Simulation summary

Task: estimate the HSE06 result for the (112̄0) surface plane of FeCo₃Ni₂ (space group No. 156) (6.1-Å-thick slab).
Answer: calculated VBM–CBM gap 0.00 eV

Task: estimate the r2SCAN result for a (001) film of Ta3Mo4 (about 11 Å thick ({100} on the underlying cubic axes), with W for the outermost Mo).
Answer: calculated VBM–CBM gap 0.00 eV

Q: What does PBEsol give for Hf₂ZrN₄ (space group No. 63)?
A: The calculated VBM–CBM gap is 0.00 eV.

Q: What does HSE06 give for the (001) surface plane of YSc₂Te₄ (space group No. 12) (6.4-Å-thick slab)?
A: The calculated VBM–CBM gap is 0.00 eV.

Q: What does PBEsol give for the (10-10) surface of Ca2Cu3Ge (space group P63/mmc) (9.2 Å film)?
A: The calculated VBM–CBM gap is 0.00 eV.

Q: What does r2SCAN give for a (100) thin film of HfGeTe (about 10 Å thick, with lead in place of the outermost germanium)?
A: The calculated VBM–CBM gap is 0.00 eV.

Task: estimate the SOGGA result for the (110) surface plane of Sc₂AgGa (space group No. 123) (9.3-Å-thick slab).
Answer: calculated VBM–CBM gap 0.00 eV

Q: What does PBEsol give for the (001) surface plane of Mg₅Pt₂ (space group No. 15) (7.5-Å-thick slab)?
A: The calculated VBM–CBM gap is 0.00 eV.